| Formula | Symmetry | Theory | Result | lab value |
|---|---|---|---|---|
| CrOCl | Pmmn | r²SCAN+U+rVV10 | energy above the convex hull 24 meV per atom; ρ_calc 3.62 g/cm^3 | density 3.5 g/cm³ |
| La2YIn3Te6 | C2/m | HSE06 | calculated min. direct gap 1.23 eV; calculated E_gap with SO coupling 0.41 eV; calculated lowest direct energy gap with spin–orbit effects 1.16 eV | - |
| AgCuSbO4 | Imma | HSE06 | magnitude of the largest Cu magnetic moment within atomic spheres 0.73 μ_B; magnitude of the largest O magnetic moment within atomic spheres 0.13 μ_B | - |
| C11H15ClN4O | P-1 | r²SCAN+rVV10 | principal component of the electric field gradient at the oxygen site -16.9 ×10²¹ V/m²; oxygen electric field gradient (EFG) asymmetry parameter 0.10; unsigned quadrupole coupling constant (QCC) of O 10.5 MHz; highest zero-field quadrupole resonance frequency of the O nuclei 3.14 MHz; principal component of the electric field gradient at the chlorine site 34.1 ×10²¹ V/m²; chlorine electric field gradient (EFG) asymmetry parameter 0.17 | - |
| Ca3AsN | Pnma | GW (G0W0@r²SCAN) | calculated bandgap energy 2.1 eV | - |
| V4Co2Si5 | Ibam | r²SCAN | principal component of the electric field gradient at the cobalt site -4.21 ×10²¹ V/m²; cobalt electric field gradient (EFG) asymmetry parameter 0.09; unsigned quadrupole coupling constant (QCC) of Co 42.7 MHz; highest zero-field quadrupole resonance frequency of the Co nuclei 9.15 MHz | - |
| AgNO3 | R3m | r²SCAN | B/G ratio 6.65; vl 3.34 km s⁻¹; transverse elastic wave velocity vt 1.18 km s⁻¹; average sound velocity 1.35 km s⁻¹; Debye temperature (ΘD) 174 K; lower limit of lattice thermal conductivity 0.60 W m-1 K-1 | - |
| SrCl2F8 | I422 | r²SCAN | average net Bader charge per Sr atom 1.77 e; average net Bader charge per Cl atom 1.25 e; average net Bader charge per F atom -0.53 e | - |